Compound & System & Functional & d_min(Cu-Rh) [Å] & q_Bader(Cu solute) [e] & Increase in normal expansion over the pure, solute-free grain boundary [Å] \\
\hline
Cu-doped Σ3 (111)[1-10] coherent twin grain boundary of fcc Rh & Rh-site substitution, solute areal density 3.2 nm⁻² & r²SCAN & 2.67 & 0.23 & -0.03 \\